DFT results

According to DFT-LDA, a neutral S vacancy in SnPtSSe3 [P3m1] (24-atom cell) has a DOS within ~0.4 eV of EF of 0.224 states/eV per atom.

At the GGA-PBEsol level, a neutral carbon vacancy (next to 6 Ta) in HfTa2C3 [P-3m1, no. 164] (cell size N_atoms = 24) shows a DOS within ~0.4 eV of EF of 0.288 states/eV per atom.

According to GGA-PBE, GaAlNP [P2221, no. 17] (remark: doubtful) has a DOS within ~0.4 eV of EF of 0.055 states/eV per atom.

According to r2SCAN+rVV10, gallium replacing vanadium in WVS4 [P-6m2, no. 187] (1 out of 4) has a DOS within ~0.4 eV of EF of 0.274 states/eV per atom, a DOS spin polarization near EF of 36.00 %, a total spin moment per cell of 2.771 μB and a largest on-site spin moment of 0.987 μB.

According to GGA-PBEsol, titanium replacing niobium in Zr2TaNbN4 [Pmm2, no. 25] (1 out of 4) has a DOS within ~0.4 eV of EF of 0.355 states/eV per atom.

At the GGA-PBEsol level, Pb substituting for Ge (next to 2 Ge, 2 Ni and 4 Pd) in PdNiGeSi [Pm] (1 in 8) shows a DOS within ~0.4 eV of EF of 0.301 states/eV per atom.

At the r2SCAN meta-GGA level, antimony replacing germanium in Ti4Si3Ge [Fmmm, no. 69] (1 out of 4) shows a DOS within ~0.4 eV of EF of 0.581 states/eV per atom.

At the GGA-PBE level, iron replacing nickel (site 2 of 3) in Ni3Ag3Sn2 [P-4m2, no. 115] (Fe doping level: 8.33%) shows a DOS within ~0.4 eV of EF of 0.556 states/eV per atom, a DOS spin polarization near EF of -7.61 %, a total spin moment per cell of 2.458 μB and a largest on-site spin moment of 2.379 μB.

According to GGA-PBE, bismuth replacing selenium (site 3 of 3) in Nb2Se3Te [P3m1, no. 156] (Bi doping level: 16.7%) (remark: doubtful: the average over energy may be far from the value at the Fermi level itself, and can even change the other way) has a DOS within ~0.4 eV of EF of 0.724 states/eV per atom.

At the GGA-PBE level, neutral zirconium on the hafnium site in HfZrN2 [P-6m2, no. 187] (36-atom supercell at -1.2% (0001) epitaxial strain) shows a DOS within ~0.4 eV of EF of 0.258 states/eV per atom.

According to GGA-PBEsol, Ag9In2Sn [P2/m, no. 10] has a DOS within ~0.4 eV of EF of 0.290 states/eV per atom.

According to GGA-PBEsol, nickel replacing platinum (next to 11 Pt and 1 Ti) in TiPt8 [I4/mmm, no. 139] (Ni doping level: 6.25%) has a DOS within ~0.4 eV of EF of 0.868 states/eV per atom.

According to LAK, strontium replacing lanthanum in lanthanum hexaboride (LaB6) [Pm-3m, no. 221] (1 out of 4) has a DOS within ~0.4 eV of EF of 0.113 states/eV per atom.

According to GGA-PBE, Be8Cu2MgCd [P-4m2] has a DOS within ~0.4 eV of EF of 0.177 states/eV per atom.

At the GGA-PBE level, MoOSe [P213] shows a DOS within ~0.4 eV of EF of 0.856 states/eV per atom.

According to GGA-PBE, oxygen replacing chlorine (next to 2 Cr) in Tl2CrMnCl6 [P4/mmm, no. 123] (O doping level: 8.33%) has a DOS within ~0.4 eV of EF of 0.221 states/eV per atom, a DOS spin polarization near EF of 95.51 %, a total spin moment per cell of 17 μB and a largest on-site spin moment of 4.333 μB.

According to GGA-PBEsol, tungsten replacing molybdenum in HfZrMo4 [F-43m, no. 216] (W doping level: 25%) has a DOS within ~0.4 eV of EF of 0.561 states/eV per atom.

According to DFT-LDA, a neutral Co vacancy in CoNiSi4 [P4/mmm] (24-atom cell) has a DOS within ~0.4 eV of EF of 0.270 states/eV per atom.

According to r2SCAN+D3(BJ)-ATM+SOC, Pt4Te7S [P3m1, no. 156] has a DOS within ~0.4 eV of EF of 0.370 states/eV per atom.

At the r2SCAN+SOC level, a neutral titanium vacancy (14-fold site) in Ti5Ga4 [P63/mcm, no. 193] (cell size N_atoms = 36) shows a DOS within ~0.4 eV of EF of 0.948 states/eV per atom.

According to PW91, nitrogen replacing carbon (site 4 of 4) in NbSi3C4 [P3m1, no. 156] (N doping level: 25%) has a DOS within ~0.4 eV of EF of 0.218 states/eV per atom.

At the r2SCAN+D3(BJ) level, Zr2Pt3S3Se7 [P3m1, no. 156] shows a DOS within ~0.4 eV of EF of 0.110 states/eV per atom.

According to GGA-PBE, Fe3CoPdNi [Amm2, no. 38] has a DOS within ~0.4 eV of EF of 0.923 states/eV per atom, a DOS spin polarization near EF of -55.33 % and a largest on-site spin moment of 2.854 μB.

According to GGA-PBEsol, HfTiN2 [P2/m, no. 10] has a DOS within ~0.4 eV of EF of 0.375 states/eV per atom.

At the r2SCAN meta-GGA level, Hf3TiC4 [C2/m, no. 12] shows a DOS within ~0.4 eV of EF of 0.130 states/eV per atom.

According to GGA-PBEsol, lead replacing indium (12-fold site) in LaRhIn5 [P4/mmm, no. 123] (1 out of 20) has a DOS within ~0.4 eV of EF of 0.426 states/eV per atom.

At the GGA-PBE level, Hf2Au [I4/mmm, no. 139] shows a DOS within ~0.4 eV of EF of 0.492 states/eV per atom.

According to r2SCAN meta-GGA, silicon on a lattice site in diamond-cubic germanium [Fd-3m, no. 227] (1 out of 32) has a DOS within ~0.4 eV of EF of 0.015 states/eV per atom.

According to r2SCAN meta-GGA, In4SeS3 [Pm-3m, no. 221] has a DOS within ~0.4 eV of EF of 0.421 states/eV per atom and a maximum phonon frequency at Γ (simulation cell) of 191.0 cm⁻¹.

According to PBEsol+D3, indium replacing magnesium (site 1 of 2) in Mg4Ag5Cd [P4/mmm, no. 123] (In doping level: 25%) has a DOS within ~0.4 eV of EF of 0.260 states/eV per atom.

At the r2SCAN meta-GGA level, HfNbCN [R3m, no. 160] shows a DOS within ~0.4 eV of EF of 0.315 states/eV per atom.

At the r2SCAN meta-GGA level, neutral aluminum on the niobium site in AlNbCo6 [P4/mmm, no. 123] (cell size N_atoms = 32) shows a DOS within ~0.4 eV of EF of 0.845 states/eV per atom, a DOS spin polarization near EF of -73.25 %, a total spin moment per cell of 25.47 μB and a largest on-site spin moment of 1.546 μB.